Simulation summary

- PbRhTe (P21/c): r2SCAN compression modulus 89 GPa
- Y2MnFeO6 (P21/c): r2SCAN compression modulus 185 GPa
- HfNb3C4 (Pm-3m): r2SCAN compression modulus 295 GPa
- Cd₅SeS₄ (I-4): r2SCAN+rVV10 compression modulus 61 GPa
- SnAsTe₃ (R3m): r2SCAN+rVV10 compression modulus 34 GPa
- HgSiN₂ (Pna2₁): r2SCAN compression modulus 187 GPa
- Tm3Ni3Al (Cmcm): r2SCAN compression modulus 98 GPa
- Y₂MnO₄(AsO₄) (I-4m2): r2SCAN compression modulus 138 GPa
- intermetallic Pt₃Ag₅ (R-3m): r2SCAN compression modulus 159 GPa
- actinium antimonide (AcSb) (Fm-3m): r2SCAN+rVV10 compression modulus 54 GPa
- intermetallic RhZn (Pm-3m): r2SCAN compression modulus 196 GPa
- cubic perovskite SrNiO₃: r2SCAN compression modulus 158 GPa